{"compound": "tungsten carbide (WC)", "space_group": "P-6m2", "system": "nickel diffusion via vacancies, substituting for C, as a complex with a vacant C site", "method": "DFT (r2SCAN)", "remark": "not checked against measurements; activation energies built on it missed their lab check", "Em in the (001) plane [eV]": 2.78, "upper bound on the 3D migration barrier [eV]": 4.69, "highest saddle-point energy for solute jumps, relative to the most stable solute–vacancy pair [eV]": 0.21}
{"compound": "the Si vacancy on Si-terminated C49 TiSi2(010)", "system": "ideal cut, lowest-energy termination", "method": "DFT (r2SCAN)", "remark": "this method missed its lab check on pure metals' adatoms; this ideal face wouldn't be stable in equilibrium", "hopping barrier along [100] [eV]": 0.55, "E_f + Em, diffusion ∥ [100], stoichiometric, 300 °C [eV]": 0.83, "Em (⊥ [100]) [eV]": 0.69, "diffusion activation energy Q = E_f + Em across [100], stoichiometric crystal at 300 °C [eV]": 0.96, "hopping barrier across [100] measured from the deepest metastable state on the hop path [eV]": 0.53}
{"compound": "diffusion of the Si self-interstitial along the coincidence interface of tetragonal MoSi2(110) with N-terminated TiN(111)", "system": "domain-matched at 4:9 surface unit cells, 0.1° twist, TiN carrying strains of 0.9% and 0.6%", "method": "DFT (r2SCAN)", "remark": "this method missed its lab check; an idealized interface", "migration barrier Em, [-111] direction [eV]": 0.81, "in-plane diffusion barrier ⊥ [-111] [eV]": 0.81, "lowest-direction migration energy relative to bulk [eV]": 0.39, "migration barrier in the easiest direction minus the bulk's, plus the segregation energy [eV]": -5.53}
{"compound": "diffusion of the pair of substitutional Ge and a vacancy on Si sites along the Σ5 (310)[001] symmetric tilt grain boundary in diamond-cubic Si", "system": "charge state of the defect: 0", "method": "hybrid DFT (HSE06)", "remark": "not checked against measurements", "migration barrier Em, [1-30] direction [eV]": 2.58}
{"compound": "titanium nitride (TiN)", "space_group": "Fm-3m", "system": "Ru_i diffusion", "method": "DFT (r2SCAN)", "remark": "not checked against measurements", "migration barrier in all three dimensions [eV]": 0.67, "highest saddle-point energy along the Ru diffusion path relative to bulk Ru [eV]": 10.27}
{"compound": "4H-silicon carbide", "system": "interstitial vanadium diffusion, path: the lowest for long-range travel within one plane, charge +2", "method": "DFT-PBEsol", "remark": "not checked against measurements", "migration energy [eV]": 3.32, "ΔVm (> 0 if the migration barrier rises under compression) [Å3]": 5.0}
{"compound": "nickel self-interstitial diffusion along a symmetrical Σ5 (310)/[001] tilt boundary in CsCl-structured NiAl", "method": "RPBE", "remark": "not checked against measurements; may depend on the cell's width", "migration barrier Em, [1-30] direction [eV]": 1.93, "lowest-direction migration energy relative to bulk [eV]": 1.02, "migration barrier in the easiest direction minus the bulk's, plus the segregation energy [eV]": -2.30}
{"compound": "Cu-Al compound CuAl", "space_group": "C2/m", "system": "Vac_Al center, β = 125°", "method": "DFT (r2SCAN)", "remark": "this method missed its lab check on diffusion in compounds; its lowest form is Cu vacancy plus Cu on Al's site", "activation energy for migration along [100] [eV]": 1.13, "activation energy for diffusion along a (formation + migration), stoichiometric crystal at 300 °C [eV]": 1.98, "migration barrier along the a axis relative to the lowest metastable state on the path [eV]": 0.98, "activation energy for migration along [010] [eV]": 0.90, "b-axis diffusion activation energy, E_f + Em, stoichiometric crystal at 300 °C [eV]": 1.75, "Em (∥ b) from the lowest metastable minimum on the path [eV]": 0.75}
{"compound": "the V adatom on Si/V-terminated C40 VSi2(0001)", "system": "ideal cut", "method": "RPBE", "remark": "the same calculation in r2SCAN missed its lab check on pure metals' adatoms; its lowest form is V on Si's site plus Si adatom; a lower path may exist; uses lower magnetic states in which it wasn't relaxed; this ideal face wouldn't be stable in equilibrium; the path runs obliquely to this direction", "migration energy along the slower of two perpendicular surface directions [eV]": 2.07, "activation energy of diffusion, formation plus migration (along the slower of two perpendicular surface axes, stoichiometric crystal at 300 °C) [eV]": 2.95, "migration barrier counted from the lowest metastable state on its path (along the slower of two perpendicular surface axes) [eV]": 1.71, "saddle-point energy relative to the unreconstructed defect (along the slower of two perpendicular surface axes) [eV]": 0.65, "migration barrier Em along the faster of two orthogonal in-plane axes [eV]": 2.07, "activation energy of diffusion, formation plus migration (along the faster of two perpendicular surface axes, stoichiometric crystal at 300 °C) [eV]": 2.95}
{"compound": "zincite (zinc oxide)", "system": "In_i diffusion, path: the lowest for long-range travel within one plane, charge +3", "method": "DFT (r2SCAN)", "remark": "depends on the cell's size; not checked against measurements", "migration energy [eV]": 1.38, "ΔVm (> 0 if the migration barrier rises under compression) [Å3]": -0.2, "strain derivative of the migration barrier for biaxial strain in the (001) plane (tensile positive) [meV/%]": 43, "lower limit over orientations of the slope of hopping barrier versus tensile strain, uniaxial loading along [100] [meV/%]": -9, "(∂Em/∂ε)_max over orientations, uniaxial stress along [100], tension positive [meV/%]": 30}
{"compound": "theta-alumina", "system": "vacancy-mediated chlorine diffusion on the oxygen sublattice, path: the lowest for long-range travel along one line, charge +3", "method": "DFT (r2SCAN)", "remark": "not checked against measurements", "migration energy [eV]": 2.37, "ΔVm (> 0 if the migration barrier rises under compression) [Å3]": 1.0, "strain derivative of the migration barrier for biaxial strain in the (001) plane (tensile positive) [meV/%]": 8, "strain derivative of the migration barrier for uniaxial stress along [100] (tensile strain positive) [meV/%]": 162}
{"compound": "zirconium monosilicide (ZrSi)", "space_group": "Cmcm", "system": "Si_Zr–V_Zr defect complex", "method": "DFT (r2SCAN)", "remark": "this method missed its lab check on diffusion in compounds; a lower path may exist", "activation energy for migration along [001] [eV]": 2.75, "activation enthalpy for diffusion parallel to c, ΔHf + ΔHm, at stoichiometry and 300 °C [eV]": 8.07, "migration barrier along the c axis relative to the lowest metastable state on the path [eV]": 2.66}
{"compound": "isolated surface vacancy on fcc-Rh(210)", "system": "unreconstructed", "method": "DFT-PBEsol", "remark": "the same calculation in r2SCAN missed its lab check on pure metals' adatoms; this ideal face wouldn't be stable in equilibrium", "hopping barrier along [001] [eV]": 1.27, "Em (⊥ [001]) [eV]": 1.27}
{"compound": "niobium carbide (NbC)", "space_group": "Fm-3m", "system": "Ru_i diffusion", "method": "PBEsol on r²SCAN geometries", "remark": "not checked against measurements; the ideal crystal is unstable in this method", "migration barrier in all three dimensions [eV]": 1.03, "highest saddle-point energy along the Ru diffusion path relative to bulk Ru [eV]": 9.01}
{"compound": "β-Si3N4", "space_group": "P63/m", "system": "Ge migration by the interstitial mechanism, path: the lowest for long-range travel along one line, charge 0", "method": "DFT (r2SCAN)", "remark": "not checked against measurements", "migration energy [eV]": 0.05, "ΔVm (> 0 if the migration barrier rises under compression) [Å3]": -0.3, "strain derivative of the migration barrier for biaxial strain in the (001) plane (tensile positive) [meV/%]": -10, "strain derivative of the migration barrier for uniaxial stress along [100] (tensile strain positive) [meV/%]": -3}
{"compound": "fluorite-type nickel disilicide", "system": "O_i diffusion, path: the lowest for long-range travel", "method": "RPBE", "remark": "not checked against measurements", "migration energy [eV]": 0.83, "ΔVm (> 0 if the migration barrier rises under compression) [Å3]": -2.5, "lowest slope of migration energy vs. tensile biaxial strain in the (001) plane among hop orientations [meV/%]": 1, "dE_m/dε for in-plane biaxial strain, (001) plane (ε > 0 in tension, max. over orientations) [meV/%]": 18, "lower limit over orientations of the slope of hopping barrier versus tensile strain, uniaxial loading along [100] [meV/%]": 0, "(∂Em/∂ε)_max over orientations, uniaxial stress along [100], tension positive [meV/%]": 10}